First-principles data

| Formula | Space group | Case | Theory | Remark | Result |
|---|---|---|---|---|---|
| Pt4S3Se5 | P3m1 | I substituting for S (site 1 of 3), 1 in 9 | LDA | doubtful: it includes the strain energy of another functional's geometry | energy of substitution 0.73 eV |
| TiSnS4 | P-3m1 | neutral Sn vacancy, 24-atom cell | PBE+D3(BJ) | - | mean outward relaxation of the nearest neighbours around the defect -0.276 angstrom; largest host-atom relaxation distance 1.747 angstrom |
| CaCoNiP2 (100) | I-4m2 | 5.7 Å thin film | PET-OMat-S (machine-learned potential) | - | surface formation energy 1.14 J m⁻² |
| Pb2NbTiO6 | P4/mmm | V substituting for Ti, 1 in 4 | LDA | - | lattice constant a 3.948 angstrom; c-axis lattice parameter 7.864 angstrom; ⟨d_NN⟩ (dopant site, 6-fold coordination) 1.965 angstrom; volumetric strain based on volume per atom -0.415 % |
| CsSbO2 (001) | C2/c | 9.4 Å thin film | LAK | - | electron affinity χ 1.78 eV |
| MoReS4 | Pmmn | - | PBE+D3(BJ) | - | bulk modulus K 56 GPa |
| copper chromium disulfide | R3m | Cr-site Co (CoCr), 14.3% Co-doped, under +3% (0001) epitaxial strain | PBEsol | - | net spin magnetization integrated over the cell 18 Bohr magnetons; largest local spin magnetic moment μ_spin 2.835 Bohr magnetons |
| RbLi2Au3 | P-3m1 | - | r²SCAN+SOC | - | DOS within ~0.4 eV of E_F 0.256 states/eV per atom |
| CdI2-type vanadium(IV) telluride | - | - | PBE+D3(BJ) | - | magnetic moment per atom 0.25 μ_B/atom |
| Co3Ag3Sb2 | P4mm | - | PBEsol | - | lattice constant a 3.957 angstrom; c-axis lattice parameter 7.974 angstrom |
| GeSi2C2Sn (11-20) | P3m1 | 3.5 Å thin film | PET-OMat-S (machine-learned potential) | - | surface formation energy 0.66 J m⁻² |
| Pb3ZrTi2O9 | Cmm2 | neutral Ti vacancy, 30-atom cell, from the pure elements | PBEsol | - | defect formation enthalpy ΔH_f 13.11 eV |
| cobalt(II,III) sulfide | I41/amd | neutral native S interstitial (S_i), in the cobalt-rich limit, using a cell of 28 atoms | PBEsol | - | defect formation enthalpy ΔH_f 3.41 eV |
| Mg3ZnO4 | P2/m | Zn-site Ga (GaZn), 1/4 substitution | SevenNet-0 (machine-learned potential) | - | energy of substitution 1.25 eV |
| CoCu3Al2 | R-3m | - | PET-OMat-S (machine-learned potential) | without LO-TO splitting | highest optical phonon frequency at Γ 324 cm-1 |
| Sr2MoRuO6 | I4/m | (100) surface, 5.6 Å film | PBE | - | surface formation energy 0.75 J m⁻² |